formula, symmetry, case, method, remark, result
TaKO3, "Pm-3m, No. 221", "cubic perovskite structure, relaxed shear deformation along [110] on (001)", GGA-PBEsol, past the first instability in r2SCAN, Cauchy shear stress at 49% shear strain 36.1 GPa
bulk GaN (P63mc) in which mercury occupies 6.25% of the gallium positions (impurity density 2.7×10²¹ cm⁻³), -, "regular array of uncharged dopant atoms, r2SCAN-optimized cell of the undoped host, site point group 3m", r2SCAN meta-GGA, not checked against measurements, mean nearest-neighbour distance of mercury 2.182 Å; length of the shortest bond to mercury 2.150 Å; max. Hg NN distance 2.193 Å; deviation of the mercury position from the ideal site 0.12 Å; mag. moment/dopant 1 μ_B; mean nearest-neighbour distance at the substitution site in the pristine host 1.948 Å